Q: What does HSE06 ΔSCF on r2SCAN geometries give for an In atom (with a share of the trapped electrons; neighbours O at 2.12, 2.19, 2.24 and 2.45 Å; nearest metal Zn at 2.67 Å; 4.18 Å from the defect) at interstitial H (charge -1; as a hydroxyl; nearest metals Ga at 2.3 Å, In at 2.8 Å, In at 2.8 Å, In at 2.9 Å and Ga at 2.9 Å) in a-In–Ga–Zn–O with cation ratio In:Ga:Zn = 2:3:1 (remark: not checked against measurements; a learned potential made the glass; metals trap two of the electrons, and in HSE06 such forms are almost never as stable as charge +1; includes a lasting rearrangement of the glass; without the cell's charged background, about 0.2 eV higher per unit of positive charge)?
A: The In 3d core-level shift (CLS) from the mean In binding energy in the pristine film is -0.04 eV.

Q: What does HSE06 ΔSCF on r2SCAN geometries give for an In atom (neighbours O at 2.09, 2.10, 2.12, 2.17 and 2.25 Å; nearest metal Ga at 3.03 Å; 2.55 Å from the defect) at an O vacancy (charge +2; the missing O was bonded to 3 In; nearest metals In at 2.3 Å, In at 2.6 Å, Ga at 2.9 Å, In at 3.3 Å and Ga at 3.4 Å) in amorphous In-Ga oxide (In:Ga = 2:1) (remark: not checked against measurements; a learned potential made the glass; without the cell's charged background, about 0.2 eV higher per unit of positive charge)?
A: The In 3d core-level shift (CLS) from the mean In binding energy in the pristine film is 0.27 eV.

Q: What does r2SCAN ΔSCF give for an In atom (with a share of the trapped electrons; neighbours O at 2.07, 2.09, 2.18 and 2.40 Å; nearest metal In at 2.66 Å; 2.68 Å from the defect) at interstitial H (charge -1; as a hydroxyl; nearest metals Ga at 2.3 Å, Ga at 2.6 Å, In at 2.6 Å, Ga at 2.6 Å and In at 2.7 Å) in amorphous In-Ga oxide (In:Ga = 1:1) (remark: not checked against measurements; a learned potential made the glass; metals trap two of the electrons, and in HSE06 such forms are almost never as stable as charge +1; includes a lasting rearrangement of the glass; without the cell's charged background, about 0.2 eV higher per unit of positive charge)?
A: The In 3d core-level shift (CLS) from the mean In binding energy in the pristine film is -0.46 eV.

Q: What does LAK ΔSCF on r2SCAN geometries give for the metal atom (of those within 4 Å) whose 1s level changes most at an O vacancy (charge +2) in a-In–Ga–Zn–O with cation ratio In:Ga:Zn = 3:1:1 (remark: not checked against measurements; a learned potential made the glass; without the cell's charged background, about 0.2 eV higher per unit of positive charge; some sites aren't minima in HSE06; some sites include a lasting rearrangement of the glass)?
A: The average In 3d binding energy shift for 23 sites occupied by In, with respect to the In average in the defect-free film is 0.49 eV, the lowest In 3d chemical shift from the mean indium binding energy in the defect-free film (23 sites where the atom is indium) is 0.04 eV, the In 3d core-level shift (CLS) from the mean In 3d BE of the defect-free film, maximum across the 23 sites that are In is 0.97 eV, the site-averaged In 3d CLS in 4-fold oxygen coordination (8 sites, site BE minus mean In BE in the defect-free film) is 0.70 eV and the site-averaged In 3d CLS in 5-fold oxygen coordination (14 sites, site BE minus mean In BE in the defect-free film) is 0.34 eV.

Task: estimate the r2SCAN ΔSCF result for an In atom (with a share of the trapped electrons; neighbours O at 2.08, 2.18, 2.24 and 2.50 Å; nearest metal In at 2.88 Å; 1.33 Å from the defect) at an O vacancy (charge 0; the missing O was bonded to 3 In; nearest metals In at 1.3 Å, In at 1.7 Å, In at 3.4 Å, Zn at 3.5 Å and In at 3.5 Å) in amorphous In-Zn-O with In:Zn = 2:1 (remark: not checked against measurements; a learned potential made the glass; the structure isn't a minimum in HSE06; it may ionize in a larger cell; includes a lasting rearrangement of the glass).
Answer: In 3d core-level shift (CLS) from the mean In binding energy in the pristine film -0.78 eV

Task: estimate the HSE06 ΔSCF on r2SCAN geometries result for an In atom (with a share of the trapped electrons; neighbours O at 2.13, 2.19, 2.23 and 2.29 Å; nearest metal In at 3.00 Å; 3.57 Å from the defect) at interstitial H (charge -1; as a hydroxyl; nearest metals Zn at 2.3 Å, Zn at 2.4 Å, Ga at 2.7 Å, Zn at 2.9 Å and Ga at 3.0 Å) in a-In–Ga–Zn–O with cation ratio In:Ga:Zn = 2:1:3 (remark: not checked against measurements; a learned potential made the glass; it may ionize in a larger cell; metals trap two of the electrons, and in HSE06 such forms are almost never as stable as charge +1; without the cell's charged background, about 0.2 eV higher per unit of positive charge).
Answer: In 3d core-level shift (CLS) from the mean In binding energy in the pristine film -0.69 eV

Q: What does r2SCAN ΔSCF give for the nearest metal to an H on metal at an O vacancy holding one H (charge -1; with two electrons trapped on metals) in amorphous In2O3 (remark: not checked against measurements; a learned potential made the glass; without the cell's charged background, about 0.2 eV higher per unit of positive charge; most sites may ionize in a larger cell; some sites aren't minima in HSE06; some sites include a lasting rearrangement of the glass; most sites are probably less stable than at charge +1)?
A: The average In 3d binding energy shift for 9 sites occupied by In, with respect to the In average in the defect-free film is -0.07 eV, the lowest In 3d chemical shift from the mean indium binding energy in the defect-free film (9 sites where the atom is indium) is -0.42 eV, the In 3d core-level shift (CLS) from the mean In 3d BE of the defect-free film, maximum across the 9 sites that are In is 0.21 eV, the average In 3d binding energy of the 4 sites bonded to 4 O and 1 H minus the average for In in the defect-free film is 0.04 eV and the average In 3d binding energy of the 4 sites bonded to 5 O and 1 H minus the average for In in the defect-free film is -0.19 eV.

Task: estimate the r2SCAN ΔSCF result for an In atom (with a share of the trapped electrons; neighbours O at 2.05, 2.19 and 2.34 Å; nearest metal In at 2.97 Å; 2.4 Å from the defect) at interstitial H (charge -1; as a hydroxyl; nearest metals Zn at 2.2 Å, In at 2.4 Å, In at 2.5 Å, In at 2.7 Å and In at 3.1 Å) in amorphous In-Zn-O with In:Zn = 5:1 (remark: not checked against measurements; a learned potential made the glass; the structure isn't a minimum in HSE06; it may ionize in a larger cell; metals trap two of the electrons, and in HSE06 such forms are almost never as stable as charge +1; includes a lasting rearrangement of the glass; without the cell's charged background, about 0.2 eV higher per unit of positive charge).
Answer: In 3d core-level shift (CLS) from the mean In binding energy in the pristine film -0.27 eV